[r2SCAN meta-GGA] Hf2TiIr3 in Immm: N(E_F) including spin-orbit coupling = 0.38 per eV per atom, cohesive energy including spin-orbit coupling = 7.02 eV/atom
[r2SCAN meta-GGA] TiW in P2_1/m: N(E_F) including spin-orbit coupling = 1.06 per eV per atom, cohesive energy including spin-orbit coupling = 6.10 eV/atom
[r2SCAN meta-GGA] SmAuGe in P6_3mc: N(E_F) including spin-orbit coupling = 0.21 per eV per atom
[r2SCAN meta-GGA] MgPtSi2 in P21/m: N(E_F) including spin-orbit coupling = 0.28 per eV per atom, cohesive energy including spin-orbit coupling = 4.51 eV/atom